Q: What does r2SCAN give for Hf5ZrFe6 [Cmmm]?
A: The 5d orbital population per Hf atom (occupied states) is 3.1, the occupied Hf 5d band center relative to the Fermi level is -2.27 eV, the 4d orbital population per Zr atom (occupied states) is 3.2, the occupied Zr 4d band center relative to the Fermi level is -2.25 eV, the 3d orbital population per Fe atom (occupied states) is 6.9 and the occupied Fe 3d band center relative to the Fermi level is -1.52 eV.